rock-salt SrSe (space group Fm-3m), +3% biaxial strain in the (001) plane, other dimensions held by GLLB-SC -> hole mass (harmonic mean over directions) 0.551 m_e
orthorhombic Cd<sub>2</sub>HgF<sub>6</sub> (space group Immm), +1% (100) biaxial strain by SevenNet-l3i5 (machine-learned potential) -> energy relative to the unstrained cell 0.870 meV/atom, mean in-plane stress, positive in tension 0.971 GPa
orthorhombic ZrIrSi (space group Pnma) by optB88-vdW -> formation energy -1.09 eV per atom
rhombohedral CoPd (space group R-3m) by PBEsol -> magnetic moment 1.11 μB per atom; vs observed: CoPd (Fm-3m): saturation moment per atom 1.16 μB (extrapolated to 0 K and infinite field, magnetic induction)
Suzuki phase Li<sub>6</sub>MgF<sub>8</sub> by PBEsol+D3 (remark: doubtful) -> hole mass (harmonic mean over directions) 3.422 m_e
rhombohedral ordered In<sub>0.125</sub>Ga<sub>0.5</sub>Al<sub>0.375</sub>Sb (space group R3m), +1.2% (10-10) biaxial strain by PET-MAD-S 1.6 (machine-learned potential) -> energy relative to the unstrained cell 2.680 meV/atom, mean in-plane stress, positive in tension 1.147 GPa
cubic NaCu<sub>2</sub> (space group Fd-3m) by AM05 -> Poisson's ratio (Hill average) 0.267, longitudinal speed of sound in a polycrystal 4.598 km/s, transverse speed of sound in a polycrystal 2.591 km/s, elastic Debye temperature 346.6 K
monoclinic Sn<sub>4</sub>Hf<sub>3</sub>GeN<sub>8</sub> (space group Pm) by PBE -> hole mass (harmonic mean over directions) 0.594 m_e
hexagonal Lu<sub>3</sub>Gd<sub>2</sub>Tl<sub>3</sub> (space group P6<sub>3</sub>/mcm) by PBE+U -> largest spin moment on one atom 7.020 μB
orthorhombic Ba<sub>2</sub>TiSnO<sub>6</sub> (space group Amm2), under uniaxial strain of +0.8% in the [001] direction by PBEsol+U -> volume 13.6 Å³ per atom
monoclinic SiC (space group Cm) by LAK -> density of states within about 0.2 eV of the Fermi level 0.158 states/eV per atom
PtCo2Ni (space group P4/mmm) by PBE -> formation energy -0.07 eV per atom
LiAgCu (space group Imma) by PBEsol -> density of states within about 0.2 eV of the Fermi level 0.299 states/eV per atom, shear modulus (Hill average) 36.23 GPa, Young's modulus (Hill average) 94.23 GPa, Poisson's ratio (Hill average) 0.300, longitudinal speed of sound in a polycrystal 4.507 km/s, transverse speed of sound in a polycrystal 2.408 km/s
rhombohedral ordered Mg<sub>0.5</sub>Zn<sub>0.5</sub>O (space group R3m), -2.4% (0001) biaxial strain by PBEsol -> energy relative to the unstrained cell 11.51 meV/atom, mean in-plane stress, positive in tension -6.397 GPa
wurtzite AlP (space group P6<sub>3</sub>mc), under uniaxial strain of -2% in the [1-100] direction by PBEsol -> calculated smallest direct gap 2.326 eV; vs observed: unstrained AlP (F-43m): smallest direct gap 3.62 eV
GaH2F (space group P4/mmm) by r2SCAN -> lattice constant a 3.384 Å, lattice constant c 3.916 Å, density 3.361 g/cm³, mean distance to the nearest neighbour 1.758 Å